DFT results

When a rhombohedral TaNbC₂(112̄0) slab [R3m] (4.6 Å thick film) is calculated with PET-OMAD-S (machine-learned potential), the E_surf is 3.27 J/m2.

When an orthorhombic Zr₂ZnIn(110) slab [Pmmm] (5.0 Å thick film) is calculated with r²SCAN, the E_surf is 1.51 J/m2.

We ran HSE on a monoclinic Y₆N₅F(010) slab [C2/m] (5.2 Å thick film) (remark: doubtful: it includes the strain energy of another functional's geometry) and found that its E_surf is 2.97 J/m2.

When the (100) surface of Ag4Zn3 [I4/mmm] (6.1 Å film) is calculated with GGA-PBEsol (remark: doubtful: the cells may differ in a second way, such as a distortion that only some of them made, so their differences needn't come from the stated change), the E_surf is 1.17 J/m2.

We ran GGA-PBEsol on a trigonal Fe₂CoNi₃(112̄0) slab [P3̄m1] (7.4 Å thick film) and found that its E_surf is 2.71 J/m2.

When the (110) surface of YHOSe [P21/m] (12.5 Å film) is calculated with SevenNet-0 (machine-learned potential), the E_surf is 0.75 J/m2.

We ran r²SCAN-L on a hexagonal HfPtGe(101̄0) slab [P6̄2m] (11.6 Å thick film) (remark: doubtful: it includes the strain energy of another functional's geometry) and found that its E_surf is 2.02 J/m2.

We ran HSE on a tetragonal Hf₂PdCu(110) slab [P4/mmm] (4.6 Å thick film) (remark: doubtful: it includes the strain energy of another functional's geometry) and found that its E_surf is 1.79 J/m2.

When a tetragonal BaRh₂GeP(100) slab [I4mm] (4.0 Å thick film) is calculated with HSE12s+SOC (remark: doubtful: it includes the strain energy of another functional's geometry), the E_surf is 1.19 J/m2.

We ran SevenNet-0+D3(BJ) (machine-learned potential) on the (010) surface of Cs2Cd2OSe2 [C2/m] (4.3 Å film) and found that its E_surf is 0.31 J/m2.

When the (11-20) surface of La2PtPd [R-3m] (8.4 Å film) is calculated with HISS (remark: doubtful: it includes the strain energy of another functional's geometry), the E_surf is 0.97 J/m2.

When a rhombohedral samarium oxyfluoride(0001) slab (12.8 Å thick film) is calculated with r²SCAN+SOC (remark: doubtful: it includes the strain energy of another functional's geometry), the E_surf is 1.22 J/m2.

When the (010) surface of La3GeS2 [Immm] (8.9 Å film) is calculated with HSE (remark: doubtful: it includes the strain energy of another functional's geometry), the E_surf is 0.64 J/m2.

We ran HISS on a tetragonal Y₃Ru₂Au(110) slab [P4/mmm] (4.8 Å thick film) (remark: doubtful: it includes the strain energy of another functional's geometry) and found that its E_surf is 1.43 J/m2.

When an antifluorite rubidium monoxide(110) slab [Fm3̄m] (4.7 Å thick film) is calculated with TM (remark: doubtful: it includes the strain energy of another functional's geometry), the E_surf is 0.28 J/m2.

We ran MS-PBEl on the (001) surface of Sr2P [Fd-3m] (12.5 Å film) (remark: doubtful: it includes the strain energy of another functional's geometry) and found that its E_surf is 0.39 J/m2.

We ran PBEsol+D3 on a tetragonal CdZn₂SeTe₂(100) slab [I4̄m2] (4.3 Å thick film) and found that its E_surf is 0.45 J/m2.

We ran r²SCAN on an orthorhombic CaZn₂AlSi(100) slab [Imm2] (12.0 Å thick film) and found that its E_surf is 1.06 J/m2.

When a monoclinic lanthanum(III) selenide(010) slab [P2₁/m] (10.6 Å thick film) is calculated with r²SCAN, the E_surf is 0.72 J/m2.

We ran HSE on a tetragonal HfCuGe₂(101) slab [P4/nmm] (3.5 Å thick film) (remark: doubtful: it includes the strain energy of another functional's geometry) and found that its E_surf is 1.53 J/m2.

When a monoclinic Sr₅Si₄(010) slab [C2/m] (4.8 Å thick film) is calculated with r²SCAN, the E_surf is 0.70 J/m2.

When a trigonal lanthanum lutetium oxide(112̄0) slab [P3m1] (7.5 Å thick film) is calculated with MACE-MPA-0+D3(BJ) (machine-learned potential), the E_surf is 1.35 J/m2.

We ran PET-OMat-S (machine-learned potential) on a hexagonal GdPdAl(101̄0) slab (12.4 Å thick film) and found that its E_surf is 1.06 J/m2.

We ran GGA-PBEsol on the (11-20) surface of PdNi3In6 [P3m1] (6.6 Å film) and found that its E_surf is 1.07 J/m2.